Within r2SCAN+rVV10, the etch step (*O)Si(CH3)3 + HF(g) + H2O(g) → *OH + H2O(g) + SiF(CH3)3(g) (HF breaking the last Si-O back bond, with H2O as the proton's relay) on tetragonal α-cristobalite SiO$_{2}$(101) slab covered by 2.4 OSi(CH3)3 and 2.4 OH per nm² (lateral cell area of 1.63 nm²) is found to have a lower bound on the imaginary frequency of the first-order saddle point of 233 cm⁻¹.

The reaction O-AlMe2* + H2O2 → O-AlMe(OMe)* + H2O (oxidant's insertion; following O-H* + AlMe3 → O-AlMe2* + CH4; the grafted Al is bonded to one O and one OH of the surface) on (0001)-oriented α-Al$_{2}$O$_{3}$ with a hydroxylated surface, 15.3 bridge-bonded OH per nm² (1.37 nm² slab cell) was studied in r2SCAN+rVV10, where its minimum possible magnitude of the imaginary frequency at the saddle point equals 270 cm⁻¹.

Within r2SCAN+rVV10, the etch step (*Si)2Si(OH)2 + H2O(g) + H2O(g) → (*Si)Si(OH)3 + *SiH + H2O(g) (H2O breaking the Si-Si back bond, with a second H2O as the proton's relay; once the site has reacted with 1 H2O) on (2×1)-reconstructed Si(100) carrying one H on every dimer atom (lateral cell area of 1.18 nm²) is found to have a lower bound on the imaginary frequency of the first-order saddle point of 101 cm⁻¹.

Within r2SCAN+rVV10, the reaction P (adatom) + Sb (top layer) → P (top layer) + Sb (adatom) (an adatom's exchange into the top layer) on clean GaSb(110) surface (1.58 nm² slab cell) is found to have a minimum possible magnitude of the imaginary frequency at the saddle point of 97 cm⁻¹.

Within r2SCAN+rVV10, the reaction Mg (adatom) + Ga (top layer) → Mg (top layer) + Ga (adatom) (an adatom's exchange into the top layer) on clean GaN(10$\bar{1}$0) surface (1.32 nm² slab cell) is found to have a minimum possible magnitude of the imaginary frequency at the saddle point of 94 cm⁻¹.

Within r2SCAN+rVV10, the etch step (*Ge)(*GeH)(*Si)Si(OH) + H2O(g) → (*Ge)(*Si)Si(OH)2 + *GeH2 (H2O breaking the Si-Ge dimer bond) on Si$_{0.5}$Ge$_{0.5}$(100) with each Si–Ge dimer capped by OH at Si and H at Ge, alternating sides along the row (scission of the 2.46 Å bond at the Si center initially coordinated by one O (1.66 Å), one Si (2.36 Å) and two Ge (2.40, 2.46 Å), 1.22 nm² cell) (remark: one random arrangement of the alloy; so low a frequency is only rough) is found to have a lower limit on the imaginary-mode frequency ν$_{i}$ at the saddle point of 176 cm⁻¹.

Within r2SCAN+rVV10, the etch step (*Ge)2(*GeH)GeH + HF(g) + H2O(g) → (*Ge)2GeHF + *GeH2 + H2O(g) (HF breaking the Ge-Ge dimer bond, with H2O as the proton's relay) on H/Ge(100)-(2×1) with H-Ge-Ge-H dimers (periodic slab with a lateral area of 1.28 nm²) (remark: so low a frequency is only rough) is found to have a lower limit on the imaginary-mode frequency ν$_{i}$ at the saddle point of 103 cm⁻¹.

Within r2SCAN+rVV10, the etch step (*N)2(*NH)Sn(NH2) + HCl(g) → (*N)2(*NH)SnCl + NH3(g) (HCl replacing NH2; Sn in place of the reacting Si atom) on β-Si$_{3}$N$_{4}$(0001) surface with 6.0 NH$_{2}$ groups and 6.0 NH groups per nm² (periodic slab with a lateral area of 1.50 nm²) (remark: the saddle covers only a later part of the step; so low a frequency is only rough) is found to have a lower limit on the imaginary-mode frequency ν$_{i}$ at the saddle point of 93 cm⁻¹.

The reaction O-H* + Hf(MeCp)2Me2 → O-Hf(MeCp)Me2* + MeCpH (Hf(MeCp)2Me2 = dimethylbis(methylcyclopentadienyl)hafnium) on a-TiO$_{2}$ with an OH site density of 4.1 sites/nm² (lateral cell area: 1.46 nm²) was studied in r2SCAN+rVV10 (remark: one patch of a glass that a learned potential made), where its lower bound on the saddle-point imaginary frequency equals 1045 cm⁻¹.

Within r2SCAN+rVV10, the reaction O-H* + hexyne → O-(hexyne·H)* (hexyne = 3-hexyne) on a-HfO$_{2}$ with an OH site density of 6.7 sites/nm² (lateral cell area: 1.19 nm²) (remark: one patch of a glass that a learned potential made) is found to have a lower bound on the saddle-point imaginary frequency of 202 cm⁻¹ and a zero-point energy difference between the transition state and the separated reactants of 0.04 eV.

The reaction Be (adatom) + In (top layer) → Be (top layer) + In (adatom) (an adatom's exchange into the top layer) on clean InAs(110) surface (1.57 nm² slab cell) was studied in r2SCAN+rVV10, where its minimum possible magnitude of the imaginary frequency at the saddle point equals 123 cm⁻¹.

Within r2SCAN+rVV10, the reaction C2H3O2* + H2 → AcOH + H* at a full inhibitor layer of acetic acid (bound by AcOH + OH* → C2H3O2* + H2O; 3.9 per nm²) on a-Ta$_{2}$O$_{5}$ with an OH site density of 4.7 sites/nm² (lateral cell area: 1.27 nm²) (remark: one patch of a glass that a learned potential made; the reference surface relaxed to a lower form; the slab has a lower form) is found to have a lower bound on the saddle-point imaginary frequency of 208 cm⁻¹ and a zero-point energy difference between the transition state and the separated reactants of 0.14 eV.